DFT results

Within DFT (PBEsol), YScInN₃ in Pmmm (remark: doubtful) is found to have a one-third of the trace of the high-frequency dielectric tensor of 10.62 and an orientationally averaged refractive index in the long-wavelength limit of 3.258.